DFT results

Crystal & Space group & Case & Functional & Remark & Surface formation energy [J/m²] \\
\hline
SnCdPAs & R3m & (11-20) surface, 4.2 Å thin film & PBEsol & - & 0.46 \\
MoP4 & C2/c & (001) surface, 10.8 Å film & PBE & doubtful: it includes the strain energy of another functional's geometry & 0.95 \\
CaF2-type cobalt disilicide & - & (1 1 1) surface, 6.2 Å thin film & AM05 & doubtful: it includes the strain energy of another functional's geometry & 1.64 \\
B31 manganese phosphide & - & (0 0 1) surface, 5.9 Å thin film & SevenNet-l3i5 (machine-learned potential) & - & 1.61 \\
PbAs2O6 & P-31m & (11-20) surface, 7.5 Å thin film & SevenNet-l3i5 (machine-learned potential) & - & 0.63 \\
rock salt hafnium mononitride & - & (0 0 1) surface, 13.6 Å thin film & rev-vdW-DF2 & doubtful: it includes the strain energy of another functional's geometry & 1.88 \\
In2GaAs3 (indium gallium arsenide) & I-4m2 & (1 0 0) surface, 4.2 Å thin film & PBE+D3(BJ) & doubtful: it includes the strain energy of another functional's geometry & 0.58 \\
InGaAs2 (indium gallium arsenide) & P3m1 & (11-20) surface, 10.4 Å thin film & PBEsol & - & 0.47 \\
wurtzite ZnS & P63mc & (11-20) surface, 7.7 Å film & PW91+U & doubtful: it includes the strain energy of another functional's geometry & 0.41 \\
HfNbO4 & Pmmn & (010) surface, 7.2 Å film & LDA & doubtful: it includes the strain energy of another functional's geometry & 1.19 \\
MgCd & Pmma & (110) surface, 8.2 Å film & PBEsol & doubtful: it includes the strain energy of another functional's geometry & 0.66 \\
W4GaS8 (tungsten gallium sulfide) & F-43m & (0 0 1) surface, 4.9 Å thin film & PBE & - & 0.43 \\